DFT results

formula, symmetry, case, functional, calculated largest energy gap near the Fermi level [eV], calculated energy gap between occupied and unoccupied states [eV], experimental value
beta-BiCsS2, "P21/c, #14", "Sn-for-Bi substitution, 1 out of 8", HSE06, 1.361, 0.000, "undoped BiCsS2 (β, CsSbS2 type, P21/c): band gap 1.43 eV"